Simulation summary

At the r2SCAN meta-GGA level, MgPt<sub>3</sub>O<sub>6</sub> (space group Cmmm, orthorhombic) shows a magnetic moment of 0.00 μB per atom.